Sn4Se5S3 [Cm] (-0.5% uniaxial strain along [100]) was studied in PBE, where its electron effective mass equals 0.33 m_e.